Computed values

Calculations on MoC/2.2 nm HfO₂/1 nm SiO₂ (cap plane: 2 Y, contact plane: 2 Hf + 2 Ta) with VASP (PBE) yield a threshold voltage of 0.00524 V, a log₁₀ of the gate current density J_g of -6.04 A/cm² and a metal gate EWF of 4.23 eV.
Calculations on the TiN/HfO₂ (2.2 nm)/SiO₂ (0.7 nm) stack with 3 Al in the cap plane, 3 vacancies in the oxygen plane and 4 vacancies in the contact plane with our DFT code (PBE) yield a threshold voltage of 0.789 V, a log₁₀ of the gate current density J_g of -9.79 A/cm², a channel charge Q_ch/q of 0.0210 10¹²/cm², a metal gate EWF of 5.00 eV and an interfacial separation energy of 5.75 J/m2.
Calculations on HfN on 2.6 nm HfO2 and 0.4 nm SiO2, oxygen plane with 2 N with drift-diffusion with the PBEsol/HSE06 barrier yield a threshold voltage of -0.0797 V and a channel charge Q_ch/q of 14.2 10¹²/cm².
With our DFT code (LDA), we obtain for TiC on 1.8 nm HfO2 and 0.74 nm SiO2, cap plane with 1 Sc, oxygen plane with 3 N a threshold voltage of 0.330 V, a channel charge Q_ch/q of 5.32 10¹²/cm², a metal gate EWF of 4.54 eV and an interfacial separation energy of 9.06 J/m2.
With drift-diffusion with the PBEsol/HSE06 barrier, we obtain for WC on 2.1 nm HfO2 and 0.5 nm SiO2, cap plane with 1 Sc, oxygen plane with 3 C a threshold voltage of 0.535 V and a channel charge Q_ch/q of 2.67 10¹²/cm².